With LDA, we obtain for PtWSe4 (P-3m1) a theoretical band gap Eg of 0.0 eV.
With HSE06@PBE, we obtain for a freestanding sheet of ordered W0.75Mo0.25S2 (in-plane uniaxial ε = +2%, ⊥ shortest lattice translation) a theoretical band gap Eg of 2.3 eV.
Calculations on dolomite-type MgCdC2O6 (R-3) (+3.6% shear strain between [1-100] and [0001]) with WC yield a theoretical band gap Eg of 3.7 eV.
With HSE06, we obtain for ZrWAg2S4 (P3m1) (at 1.5 GPa) a theoretical band gap Eg of 0.0 eV.